Simulation summary

Q: What does r²SCAN give for Y3O3Se (R-3)?
A: The specific heat cv at 298 K is 0.377 J/g·K.

Task: estimate the r2SCAN+U result for Ba3CoO6Sc (R-3c).
Answer: specific heat cv at 298 K 0.370 J/g·K

Q: What does r2SCAN+U+rVV10 give for CrI3 (R-3)?
A: The specific heat cv at 298 K is 0.223 J/g·K.

Q: What does r²SCAN give for ClEuF (P4/nmm)?
A: The specific heat cv at 298 K is 0.339 J/g·K.

Q: What does r2SCAN+rVV10 give for MgZnSe2 (R3m)?
A: The specific heat cv at 298 K is 0.375 J/g·K.

Task: estimate the r2SCAN+U result for Zn3CoAl8O16 (P-4m2).
Answer: specific heat cv at 298 K 0.648 J/g·K

Task: estimate the r²SCAN result for OSbYZn (P4/nmm).
Answer: specific heat cv at 298 K 0.310 J/g·K

Q: What does r2SCAN+U give for Na2NiO2 (Cmc2_1)?
A: The specific heat cv at 298 K is 0.740 J/g·K.

Task: estimate the r2SCAN+rVV10 result for LuOI (P4/nmm).
Answer: specific heat cv at 298 K 0.206 J/g·K

Task: estimate the r²SCAN result for zinc blödite (Na2Zn(SO4)2·4H2O).
Answer: specific heat cv at 298 K 0.930 J/g·K

Q: What does r²SCAN give for Ba2Na2O2S4U (P-1)?
A: The specific heat cv at 298 K is 0.346 J/g·K.

Task: estimate the r2SCAN+rVV10 result for ClO3PbV (Pnma).
Answer: specific heat cv at 298 K 0.349 J/g·K

Q: What does r2SCAN+rVV10 give for CrGaSe3 (Cmc2_1)?
A: The specific heat cv at 298 K is 0.325 J/g·K.

Task: estimate the r²SCAN result for AgF7Y2 (R-3m).
Answer: specific heat cv at 298 K 0.524 J/g·K

Task: estimate the r²SCAN result for CaNa2O8S2 (C2/c).
Answer: specific heat cv at 298 K 0.797 J/g·K

Q: What does r²SCAN give for AgPdF3 (P21/m)?
A: The specific heat cv at 298 K is 0.402 J/g·K.

Q: What does r²SCAN give for N2SSr4 (Cmcm)?
A: The specific heat cv at 298 K is 0.393 J/g·K.

Q: What does r2SCAN+rVV10 give for As2BiS4 (P1)?
A: The specific heat cv at 298 K is 0.331 J/g·K.

Task: estimate the r2SCAN+U result for melilite-type Ba2MnO7Si2.
Answer: specific heat cv at 298 K 0.436 J/g·K

Task: estimate the r²SCAN result for Cr3GaSe8Ti (R3m).
Answer: specific heat cv at 298 K 0.334 J/g·K

Task: estimate the r2SCAN+U result for MgMnO7P2 (C2).
Answer: specific heat cv at 298 K 0.706 J/g·K

Q: What does r²SCAN give for HHfN (F-43m)?
A: The specific heat cv at 298 K is 0.218 J/g·K.

Task: estimate the r²SCAN result for Ca2F6Mg (P4_2/mnm).
Answer: specific heat cv at 298 K 0.877 J/g·K

Q: What does r2SCAN+rVV10 give for C8H16Ba2O14 (P-1)?
A: The specific heat cv at 298 K is 0.774 J/g·K.